Within LDA, HfH2Se2 in C2/m (remark: doubtful) is found to have a hole mass (harmonic mean over directions) of 0.249 m_e.